Computed values

| Formula | Space group | Case | Functional | Remark | Result |
|---|---|---|---|---|---|
| Si–N scission reaction between F⁻ and a water-solvated silicon nitride cluster (Si(NHSiH₃)₂(OH)-NHSiH₃) | - | associative pathway, 3 additional explicit waters, etchant concentration 1 mol/L | PBE0-D3(BJ)/SMD//B3LYP-D4 | this method missed its lab check | complexation free energy at 25 °C (reactant complex minus separated reactants) 21.5 kJ mol⁻¹; free energy of the Si–F bond-forming transition state TS1 relative to the isolated reactants at 25 °C 53.4 kJ mol⁻¹; relative free energy ΔG of the adduct IM1 at 25 °C (separated reactants taken as zero) 36.1 kJ mol⁻¹; free energy of intermediate 2 (an adduct) with respect to the isolated reactants at 25 °C 69.1 kJ mol⁻¹; G(product complex) − G(separated reactants) at 25 °C 6.9 kJ mol⁻¹ |
| acetone adsorbed on bare Ge(100), with buckled dimers (p(2×2)) | - | molecularly adsorbed at 0.78 per nm² | ωB97M-V//r2SCAN+rVV10 | the same calculation in r2SCAN+rVV10 missed its lab check | E_ads (negative for stable adsorption) -1.04 eV |
| bcc Mo(110) after random deposition of 8.0 F atoms/nm² and subsequent annealing | - | 2 structures sampled and averaged, surface repeat unit of 112 Å² | LAK + Boltzmann transport | the same calculation in r2SCAN missed its lab check | drift-momentum loss fraction 1 − p on electron scattering (specular = 0) 0.559; resistivity size-effect coefficient per surface, Δρ × t, thick-film limit, average over current directions 6.08 μΩ cm nm; thickness-normalized surface resistivity contribution, Δρ·t per surface, thick film, [001] current direction 7.08 μΩ cm nm; thickness-normalized surface resistivity contribution, Δρ·t per surface, thick film, [11̄0] current direction 5.08 μΩ cm nm |
| TiN (titanium(III) nitride) | Fm3̄m | N-site Ni (NiN) | RPBE on r2SCAN geometries | not checked against measurements | E_sol(Ni) vs. bulk Ni and N₂ 4.65 eV |
| substitutional point defect Ga_N in an unsupported h-BN monolayer | - | - | r2SCAN+rVV10 + spin-orbit coupling | the conduction band edge is a weakly bound state; such values missed their lab check | (+/0) defect level below the bottom of the conduction band 4.13 eV; (0/−) defect level below the bottom of the conduction band 1.30 eV |
| Ru (elemental ruthenium) | P6₃/mmc | atomic N adsorbate on the (0001)-oriented surface, (011̄9) vicinal, no reconstruction, terraces averaging 10.5 Å in width separated by alternating A- and B-type steps, for the close-packed A-step with a square microfacet, coverage of one N per 8.1 Å of step | r2SCAN+rVV10 on rescaled PBEsol geometries | not checked against measurements | energetic preference for the best step site over the best terrace site (positive for accumulation at steps) 0.06 eV; ΔE_step per unit step length (N, terrace → step) -7 meV/Å; base-10 logarithm of the occupation of the most favourable step site relative to the most favourable terrace site (dilute Boltzmann approximation, 25 °C) 1.0; base-10 logarithm of the occupation of the most favourable step site relative to the most favourable terrace site (dilute Boltzmann approximation, 200 °C) 0.6; base-10 logarithm of the occupation of the most favourable step site relative to the most favourable terrace site (dilute Boltzmann approximation, 400 °C) 0.4 |
| clean Al(111) | - | band of the Al-Cl stretch of Cl bonded to Al and Mo (mixed with the motion of the slab's own bonds; 3 modes per cell) at the reacting site after the step MoOCl4 → MoOCl3* + Cl*, cell covering 1.1 square nanometres | r2SCAN+rVV10 | the product may have lower forms | mean internuclear distance r of the bonds taking part in the stretch 2.313 Å; Cartesian harmonic force constant k coupling the two atoms along their bond 4.7 eV/Å²; portion of the band attributable to the stated motion 47 % |
| SiC (carborundum) | P6₃mc | Ti on Si's site at the C core of the Frank partial of vacancy type, 4H polytype, b = 1/4[0001], u = ⟨11-20⟩, stacking-fault plane (0001), lowest-energy core model found, linear defect density 1 per 12.3 Å | HSE06 on r2SCAN geometries | the same calculation in r2SCAN missed its lab check in Si | binding energy to the dislocation in charge state 0 (positive = attractive) 1.75 eV |
| Rh(111) with Zr in a quarter of its top layer | - | - | PBEsol | the added element's arrangement is assumed | d-band center εd (top-layer Rh, vs. EF) -1.83 eV; d-band center εd (top-layer Zr, vs. EF) 0.99 eV |
| aqueous half-reaction [VO2Cl(OH)]⁻ + H2O + H⁺ + e⁻ ⇌ [VOCl(OH)2(H2O)]⁻ | - | - | r2SCAN-D4/SMD//B3LYP-D4 with 12 explicit outer waters | the method's mean absolute error on like measurements is 0.30 V | E°_red (vs. SHE) 0.14 V |
| OH⁻-induced splitting of the Si–N bond of the water-solvated silicon nitride cluster Si(NH₂)₃-NH₂ | - | associative pathway, 3 additional explicit waters, etchant concentration 1 mol/L | DLPNO-CCSD(T)/CBS//B3LYP-D4 plus ωB97M-V/SMD solvation | this method missed its lab check; ωB97M-V's Si-N barriers are far below those from measured etch rates | Gibbs free energy barrier at 25 °C (largest rise from the reactants or any preceding minimum) 74.5 kJ mol⁻¹; lg(k/s⁻¹) per bond from Eyring theory at 25 °C and c(etchant) = 1 mol/L -0.3 |
| an isolated pair of neutral S and Ge atoms | - | lowest electronic state found, relative to the separate atoms | scalar-relativistic r2SCAN | not checked against measurements | interaction energy at a separation of 1.8 Å -4.914 eV |
| an isolated pair of neutral He and Ta atoms | - | lowest electronic state found, relative to the separate atoms | scalar-relativistic CCSD(T) | not checked against measurements; lacks spin-orbit coupling, which matters here | interaction energy at a separation of 3.25 Å 0.037 eV |
| otherwise H-covered Si(001)-2×1 | - | reaction Br* + H* → HBr(g) (recombinative desorption) at the two atoms of one dimer (Si-Br and Ge-H), 2.36 nm² cell | RPBE//r2SCAN+rVV10 | not checked against measurements | reaction energy with products at infinite separation 2.09 eV |
| the fcc Ag(111) / fcc Cu(111) junction | - | listed from the bottom up, matched at 3:4 surface cells, strained by up to 0.3%, each crystal's close-packed rows turned from the last one's by 30° | RPBE | the same calculation in r2SCAN missed its lab check; an idealized interface | adhesion work of Cu atop Ag 1.32 J/m^2 |
| reconstruction of the F-bearing fluorinated (101̄0) face of hexagonal wurtzite ZnO, after HF adsorption (4.5 molecules nm⁻²) | - | simulation cell with a 1.34 nm² cross-section parallel to the surface | r2SCAN+rVV10 | a rebuilt layer, which a real surface needn't reach | mean Bader charge per added fluorine atom bonded to 2 Zn -0.76 e; ⟨d(F–Zn)⟩ for added F bonded to 2 Zn 1.954 Å |